Calculated properties

According to r²SCAN, Mn substituting for Pd in L12 Pd3Sn (Pm-3m) (1 in 24) has an a-axis length of 4.004 angstrom, an average distance from the dopant site to its 12 nearest neighbors of 2.823 angstrom and a change in average atomic volume of 0.093 %.
According to MS2, BaMgAuSiGe (No. 20) has a DOS within ~0.4 eV of EF of 0.283 states/eV per atom.
At the r²SCAN level, substitutional Mg on the Sr site (Mg_Sr) in SrPtPd₂As (No. 12) (1 out of 6) shows a DOS within ~0.4 eV of EF of 0.424 states/eV per atom.
At the r2SCAN+SOC level, MoRh₄Pt₄(100) surface (No. 139) (film thickness 12.2 Å) shows a DOS within ~0.2 eV of EF of 1.187 states/eV per atom.
At the r²SCAN level, NbV₃B₄ (No. 8) shows a DOS within ~0.4 eV of EF of 0.307 states/eV per atom and an energy of mixing ΔE_mix (reference states: NbB and VB, both in space group Cmcm) of 51.79 meV per atom.
At the HISS level, LaAgAl₄Ge₂(101̄0) surface (No. 166) (film thickness 3.7 Å) (remark: doubtful: it includes the strain energy of another functional's geometry) shows a surface energy per unit area of 1.21 J/m^2.
At the r²SCAN level, substitutional Zn on the Cu site (Zn_Cu) in delafossite CuFeO₂ (No. 166) (25% Zn-doped) shows a total magnetic moment per cell of 19 Bohr magnetons and a largest local magnetic moment (spin contribution) of 4.069 Bohr magnetons.
At the HISS level, YbHg(110) surface (No. 221) (film thickness 15.6 Å) (remark: doubtful) shows a DOS within ~0.2 eV of EF of 0.532 states/eV per atom.
According to BEEF-vdW, Zr substituting for Hf in Mg2HfIn (P4/mmm) (1 in 8) has a substitution energy of -0.50 eV.
According to GGA-PBEsol, orthorhombic BaVS₃(110) surface (film thickness 17.2 Å) has an average nearest-neighbor distance ⟨dNN⟩ of 2.440 angstrom, a separation of the film's two opposite outermost atomic planes of 15.33 angstrom and a closest atom–atom distance of 2.191 angstrom.
At the GGA-PBEsol level, LiI(110) surface (No. 225) (film thickness 6.3 Å) shows a theoretical minimum direct energy gap of 3.280 eV. When bulk LiI (rock salt, Fm-3m) is measured, the band gap is 6.1 eV (mostly low-temperature values).
According to WC, a neutral missing Ba atom (v_Ba) (3-fold site) in Ba₃Sc₂Bi₄ (No. 12) (27-atom supercell) has a theoretical occupied-unoccupied gap of 0.000 eV.
At the PET-OMat-S (machine-learned potential) level, a neutral missing Sc atom (v_Sc) (next to 1 Sc, 3 Y and 12 Zn) in YSc₃Zn₈ (No. 156) (pure-element reservoirs, 36-atom supercell) shows a formation energy of 1.10 eV.
According to WC, Sn substituting for V in AlVO4 (C2/m) (1 in 6) has a total magnetic moment per cell of 1 Bohr magnetons and a largest local magnetic moment (spin contribution) of 0.603 Bohr magnetons.
According to r²SCAN, TaNbWCo₉ (No. 5) has an a-axis length of 5.070 angstrom, a b of 15.22 angstrom and a c of 3.586 angstrom.
According to HSE, Au substituting for Pd in ScZr2PdCu2Al3 (Amm2) (1 in 4) has a DOS within ~0.4 eV of EF of 0.476 states/eV per atom.